First-principles data

At the DFT (r2SCAN) level, a (100)-oriented MgPtAl surface in Pnma (Mg termination above Al) shows a surface energy of 1.3 J/m2. At the DFT (r2SCAN) level, a (111)-oriented Ni2AlO4 surface in Fd-3m (half a layer of Ni termination above Al) shows a surface energy of 1.9 J/m2. According to DFT (r2SCAN), a (100)-oriented RbNaO surface in P4/nmm (RbNaO termination above RbNaO) has a surface energy of 0.5 J/m2. According to DFT (r2SCAN), a (100)-oriented yttrium tetraboride surface in P4/mbm (YB termination above B) has a surface energy of 2.6 J/m2. At the DFT (r2SCAN) level, a (010)-oriented Cu5Cr2O10 surface in P-1 (O (out of CuO) termination above O (out of CrO), Cr (out of CrO), O, Cu (out of CuO) and O) shows a surface energy of 0.5 J/m2. At the DFT (r2SCAN) level, the (001) surface of AgInP2O7 in P21/c (ending in half a plane of O over half a plane of O, P, P, O, O, half a plane of O, half a plane of O, O, Ag, 2 In, Ag, O, 2 O, 2 O, O, O, P, P, P, P, O, O, 2 O, 2 O and O) shows a surface energy of 1.1 J/m2. According to r²SCAN+U, a (110)-oriented AgCoPtO4 surface in Imma (half a layer of Ag termination above O) has a surface energy of 1.5 J/m2. At the r²SCAN+rVV10 level, a (100)-oriented Cs3SbO3 surface in P2_13 (O termination above Cs, SbO and O) shows a surface energy of 0.5 J/m2. At the DFT (r2SCAN) level, the (100) surface of MnPd2As in Fm-3m (ending in half a plane of MnAs over 2 Pd) shows a surface energy of 1.0 J/m2. According to DFT (r2SCAN), a (100)-oriented bismuth cuprate surface in I4cm (half a layer of Cu termination above O) has a surface energy of 0.2 J/m2. According to r²SCAN+rVV10, a (101)-oriented CdIn2GeAs4 surface in I-42m (half a layer of Cd termination above As) has a surface energy of 0.9 J/m2. At the DFT (r2SCAN) level, the (101) surface of PrCoSb2 in P4/nmm (ending in Sb over CoSb) shows a surface energy of 0.8 J/m2. According to r²SCAN+U, a (011)-oriented Zn2Ni11O13 surface in Immm (half a layer of Ni termination above O, Ni, O, Zn, O, Ni, O, Ni, O, Ni, O and Ni) has a surface energy of 1.3 J/m2. According to DFT (r2SCAN), a (010)-oriented MgSeO3·2H2O surface in P2_1/c (H (out of OH) termination above H, O (out of MgSeOH), O, O, MgSeH (out of MgSeOH), O, O (out of OH) and H) has a surface energy of 0.5 J/m2. At the DFT (r2SCAN) level, a (105)-oriented α-ThSi2-type lanthanum digermanide surface in I4_1/amd (Ge termination above La, Ge and Ge) shows a surface energy of 0.6 J/m2. According to DFT (r2SCAN), a (100)-oriented Ca2ZrSi4O12 surface in P2_1/m (Ca termination above 4 O, 4 Si, 2 O, O, O, 4 O and Ca2Zr2) has a surface energy of 1.1 J/m2. According to DFT (r2SCAN), the (001) surface of Rh6GaAl5 in Cmmm (ending in half a plane of GaAl2 over 3 Rh) has a surface energy of 2.3 J/m2. At the r²SCAN+rVV10 level, a (011)-oriented BaLaAuTe2S surface in Cmcm (Au termination above Te) shows a surface energy of 0.5 J/m2. According to DFT (r2SCAN), the (103) surface of NiPd5 in P4/mmm (ending in NiPd5 over NiPd5) has a surface energy of 1.6 J/m2. At the r²SCAN+U level, a (110)-oriented trirutile cobalt(II) tantalate surface (2 O termination above O) shows a surface energy of 1.1 J/m2. At the DFT (r2SCAN) level, the (001) surface of InBF4 in Pnma (ending in F over F and In) shows a surface energy of 0.1 J/m2. According to DFT (r2SCAN), a (01-12)-oriented AgRuO3 surface in R-3 (O termination above O) has a surface energy of 0.8 J/m2. According to r²SCAN+rVV10, a (001)-oriented C10H14CdN4O4 surface in P-1 (H termination above H and H) has a surface energy of 0.1 J/m2. According to DFT (r2SCAN), a (001)-oriented ScCoGe surface in Pnma (Sc termination above Ge) has a surface energy of 2.0 J/m2. According to DFT (r2SCAN), the (331) face of cubic rubidium hexafluorotitanate(IV) (2 F termination above RbF) has a surface energy of 0.1 J/m2. At the DFT (r2SCAN) level, a (100)-oriented Rh2Sn surface in Pnma (Rh termination above Rh) shows a surface energy of 1.7 J/m2. According to DFT (r2SCAN), a (001)-oriented RuP3 surface in P-1 (P termination above Ru) has a surface energy of 1.9 J/m2. According to DFT (r2SCAN), a (10-10)-oriented EuCo2Al9 surface in P6/mmm (half a layer of EuAl termination above 2 Al) has a surface energy of 1.4 J/m2. At the DFT (r2SCAN) level, a (111)-oriented Pt2CuIn surface in P4/mmm (Pt2CuIn termination above Pt2CuIn) shows a surface energy of 1.3 J/m2. According to r²SCAN+U, a (111)-oriented Sr2CoSbO6 surface in C2/m (2 O termination above O) has a surface energy of 1.2 J/m2. At the r²SCAN+rVV10 level, a (11-20)-oriented CdAl4Sb4S surface in R3m (CdAl4Sb4S termination above CdAl4Sb4S) shows a surface energy of 0.7 J/m2. According to DFT (r2SCAN), a (10-11)-oriented L11 PtCu surface (half a layer of Pt termination above Cu) has a surface energy of 2.1 J/m2.